Calculated properties

Crystal, Symmetry, Functional, States at the Fermi level per eV per atom of its element (Y 4d), States at the Fermi level per eV per atom of its element (Bi 6s), States at the Fermi level per eV per atom of its element (Bi 6p), States at the Fermi level per eV per atom of its element (As 4s), States at the Fermi level per eV per atom of its element (As 4p), States at the Fermi level per eV per atom of its element (P 3p)
Y4Bi2AsP, P2/m, r²SCAN+rVV10, 0.17, 0.001, 0.16, 0.001, 0.064, 0.057